Calculated properties

In4Al2PAs5 (space group P3m1) was studied in PET-OMAD-S (machine-learned potential), where its formation energy per atom equals -0.3 eV atom⁻¹. Within r2SCAN meta-GGA, RhIr3P4S4 (space group No. 146) is found to have a formation energy per atom of -0.9 eV atom⁻¹. Within r2SCAN meta-GGA, WGaCN (space group No. 156) is found to have a formation energy per atom of 0.1 eV atom⁻¹. stannite-type CZGS was studied in HSE06 hybrid DFT, where its formation energy per atom equals -0.6 eV atom⁻¹. Ga4TeS3H4 (space group No. 1) was studied in rMS-RPBEl (remark: doubtful: it includes the strain energy of another functional's geometry), where its formation energy per atom equals -0.3 eV atom⁻¹. TiSi2C3 (space group No. 156) was studied in HSE06 hybrid DFT, where its formation energy per atom equals -0.2 eV atom⁻¹. ordered TiSi0.5Ge1.5 (space group No. 5) was studied in r2SCAN meta-GGA, where its formation energy per atom equals -0.4 eV atom⁻¹. Within GGA-PBEsol, TaGeAs (space group No. 107) is found to have a formation energy per atom of -0.3 eV atom⁻¹. Within BEEF-vdW, GaB2P2Sb (space group P3m1) is found to have a formation energy per atom of 0.1 eV atom⁻¹. ZnTa2C (space group No. 160) was studied in RPA@r²SCAN, where its formation energy per atom equals -0.4 eV atom⁻¹. Within r²SCAN+D3(BJ), CdNaCsO2 (space group No. 12) is found to have a formation energy per atom of -1.3 eV atom⁻¹. Measurements on CaO (Fm-3m) find a formation enthalpy of -635.09 kJ/mol. zinc blende calcia was studied in SCAN, where its formation energy per atom equals -3.0 eV atom⁻¹. Nb2TiSi2 (space group No. 127) was studied in r2SCAN meta-GGA, where its formation energy per atom equals -0.8 eV atom⁻¹. AlB7P8 (space group P3m1) was studied in PET-OMat-S (machine-learned potential), where its formation energy per atom equals -0.3 eV atom⁻¹. Ag6Sc2MgCa3 (space group No. 107) was studied in PET-OMAD-S (machine-learned potential), where its formation energy per atom equals -0.3 eV atom⁻¹. BaLa2ZrO6 (space group R3) was studied in HSE06 hybrid DFT, where its formation energy per atom equals -3.4 eV atom⁻¹.